Formula  Space group  Case  Theory  Result
CdAlGaS4  P2  -1% uniaxial strain along [100]  DFT-PBE  d_max from Cd to its first coordination shell 2.567 Å; strain averaged over the two transverse directions 0.345 %
Cd3Se2Te  Cmc21  -  DFT-PBEsol  d_max from Cd to its first coordination shell 2.800 Å
MgCdZn2S4  Amm2  +3.6% biaxial strain in the (010) plane  DFT (r2SCAN)  d_max from Cd to its first coordination shell 2.559 Å; relative change in the (010) interplanar spacing -2.650 %
CdSeO4  Cmcm  +1.5% uniaxial strain along [100]  DFT-PBE  d_max from Cd to its first coordination shell 2.388 Å; strain averaged over the two transverse directions -0.611 %
Pt3Cd3In2  No. 25  -  DFT-PBE  d_max from Cd to its first coordination shell 3.237 Å
CsYCdSe3  No. 63  -2% (010) biaxial strain  DFT-PBE  d_max from Cd to its first coordination shell 2.693 Å; relative change in the (010) interplanar spacing 1.223 %
MgCdZn2O4  No. 6  +1% strain applied along the [001] axis  DFT (LDA)  d_max from Cd to its first coordination shell 2.189 Å; strain averaged over the two transverse directions -0.392 %
CdZnSnO4  No. 26  -  DFT-PBE  d_max from Cd to its first coordination shell 2.570 Å
ordered Cd0.25Zn0.75O  No. 6  +1% strain applied along the [010] axis  DFT-PBEsol  d_max from Cd to its first coordination shell 2.207 Å; strain averaged over the two transverse directions -0.361 %
Cd5Zn5S2Te8  No. 8  +1% (100) biaxial strain  DFT-PBEsol  d_max from Cd to its first coordination shell 2.796 Å; relative change in the (100) interplanar spacing -0.726 %
Cd3MgSn2O8  No. 6  -2% (100) biaxial strain  DFT-PBEsol  d_max from Cd to its first coordination shell 2.433 Å; relative change in the (100) interplanar spacing 1.739 %
Sn5Cd3O8  No. 8  -1.2% (001) biaxial strain  rVV10  d_max from Cd to its first coordination shell 2.710 Å; relative change in the (001) interplanar spacing 2.089 %
Cd3SbAs  No. 67  external pressure of 1.5 GPa  DFT-PBEsol  d_max from Cd to its first coordination shell 3.504 Å; relative change in volume ΔV/V0 -3.860 %
Cd3ZnS3Se  No. 6  +2.25% strain applied along the [010] axis  DFT (r2SCAN)  d_max from Cd to its first coordination shell 2.665 Å; strain averaged over the two transverse directions -0.790 %
Cd2SSe  C2/m  -0.75% biaxial strain in the (100) plane  DFT-PBE  d_max from Cd to its first coordination shell 3.005 Å
CdGeO2Br2  No. 25  external pressure of 1.5 GPa  PBE+D3(BJ)  d_max from Cd to its first coordination shell 2.201 Å; relative change in volume ΔV/V0 -3.639 %
Ag2Cd  No. 71  -1.2% (001) biaxial strain  DFT-PBE  d_max from Cd to its first coordination shell 3.018 Å; relative change in the (001) interplanar spacing 1.384 %
MgCdZn6O8  No. 8  +1% (001) biaxial strain  DFT-PBEsol  d_max from Cd to its first coordination shell 2.171 Å; relative change in the (001) interplanar spacing -1.162 %
CdZnPt2F12  No. 2  -1.5% (001) biaxial strain  DFT-PBE  d_max from Cd to its first coordination shell 2.263 Å; relative change in the (001) interplanar spacing 1.676 %
Ni4Cd3Ge3  No. 10  external pressure of 5 GPa  DFT-PBEsol  d_max from Cd to its first coordination shell 3.080 Å; relative change in volume ΔV/V0 -3.693 %
ordered Cd0.5Zn0.5S  No. 6  +1.5% (001) biaxial strain  DFT-PBEsol  d_max from Cd to its first coordination shell 2.540 Å; relative change in the (001) interplanar spacing -1.157 %
Mg2CdPb  Pmm2  -1% biaxial strain in the (100) plane  DFT-PBE  d_max from Cd to its first coordination shell 3.422 Å; relative change in the (100) interplanar spacing 0.840 %
ZnCdSSe  Pm  +1% uniaxial strain along [010]  DFT (r2SCAN)  d_max from Cd to its first coordination shell 2.638 Å; strain averaged over the two transverse directions -0.320 %
FeCd13  No. 12  +3% strain applied along the [010] axis  DFT-PBEsol  d_max from Cd to its first coordination shell 3.618 Å; strain averaged over the two transverse directions -1.121 %